DFT results

1. α-quartz GeO2 (P3121), Y on Ge's site, charge 0, spin 1/2, about C1 symmetry: PBEsol on HSE06 geometries (remark: a lower, rearranged state exists) net spin on all the Ge atoms -0.01 electrons, net spin on all the O atoms 1.02 electrons, net spin on all the Y atoms -0.01 electrons
2. ordered In0.125Al0.875N (#8), vanadium substitutional on indium, an ordered alloy: r2SCAN with HSE06 band edges (remark: less sure for a partly filled d or f shell; the host's gap may be too narrow; this method missed its lab check) transition level above valence band (+2/+1) 1.74 eV, transition level below conduction band (+2/+1) 2.79 eV, transition level above valence band (+1/0) 2.60 eV, transition level below conduction band (+1/0) 1.93 eV